First-principles data

DFT-PBEsol run on CuAlS2 (I-42d), on the lattice of CuAlSe2 finished: electron band mass = 0.17 m0; vs experiment: unstrained CuAlS2 (I-42d): electron mass 0.12 m_e (single crystal, exciton reflectivity analysis)
DFT (LDA) run on SnMoSe4 (P-6m2, no. 187), under biaxial strain of +1.5% in the (0001) plane finished: average volume per atom = 21.8 Å3/atom
rVV10 run on Mg14CuMnO16 (P4/mmm, no. 123), under biaxial strain of -0.8% in the (001) plane finished: average DOS within approximately ±0.4 eV of the Fermi level = 0.111 states/eV per atom, spin polarization ratio near the Fermi energy = 41.95 %, largest atomic spin magnetic moment = 3.665 μB
DFT-r2SCAN run on ordered SnSe0.5Te0.5, 2D sheet, biaxial strain ε∥ = +2% finished: ⟨dNN⟩ = 2.772 Å, geometric thickness (center to center of the outermost atoms) = 3.095 Å, minimum first-shell distance around Sn = 2.664 Å, distance from tin to the furthest atom in its first coordination sphere = 3.294 Å
PBE0@PBE run on Ca3NAs (Pnma), +0.5% biaxial strain in the (010) plane finished: theoretical band gap = 2.58 eV
PET-MAD-S 1.6 (machine-learned potential) run on LiSbS2 (R-3m, no. 166), lattice parameters set to LiSbSe2 values (remark: without LO-TO splitting) finished: highest phonon wavenumber at q = 0 (without LO–TO splitting) = 251 1/cm
PBE+D3 run on ordered Hg0.5Cd0.5Se0.5Te0.5 (Pmm2, no. 25) finished: lowest zone-centre optic mode frequency (negative when imaginary) = 15.86 1/cm
PBE+D3(BJ) run on ZnSnO2 (I4mm, no. 107) (remark: without LO-TO splitting) finished: highest phonon wavenumber at q = 0 (without LO–TO splitting) = 523 1/cm
PET-OMAD-S (machine-learned potential) run on TiMoN2 (R-3m) finished: Voigt–Reuss–Hill shear modulus = 117.7 GPa, Hill Young's modulus EH = 311.7 GPa, elastic stiffness coefficient c11 = 440.5 GPa, elastic stiffness coefficient c12 = 200.8 GPa, elastic stiffness coefficient c13 = 249.6 GPa, elastic stiffness coefficient c33 = 381.3 GPa
MACE-MPA-0 (machine-learned potential) run on Cd2InGaO5 (P63/mmc), +0.8% biaxial strain in the (10-10) plane finished: energy difference ΔE with respect to the unstrained lattice = 0.958 meV atom⁻¹, mean in-plane stress (negative in compression) = 1.361 GPa
DFT-PBEsol run on CuPt-type In0.5Ga0.5As finished: Voigt–Reuss–Hill shear modulus = 31.72 GPa, Hill Young's modulus EH = 81.04 GPa, elastic stiffness coefficient c11 = 105.8 GPa, elastic stiffness coefficient c12 = 40.05 GPa, elastic stiffness coefficient c13 = 33.13 GPa, elastic stiffness coefficient c33 = 121.8 GPa
HSE06@PBE run on PbAg2O2 (I41/amd) finished: theoretical min. direct gap = 2.226 eV
DFT-PBE run on Fe4C (Pm-3m, no. 221), lattice parameters set to Fe4N values finished: total magnetic moment per atom = 1.62 μ_B/atom
Stillinger-Weber (force field) run on CdZn2SeTe2 (Cm) (remark: without LO-TO splitting) finished: highest phonon wavenumber at q = 0 (without LO–TO splitting) = 306 1/cm
DFT-PBEsol run on MgFBr (P63/mmc, no. 194) finished: orientationally averaged effective hole mass (harmonic average) = 1.558 m0
PBE+D3(BJ) run on V2SbAsS6 (Cm, no. 8) finished: total magnetic moment per atom = 0.40 μ_B/atom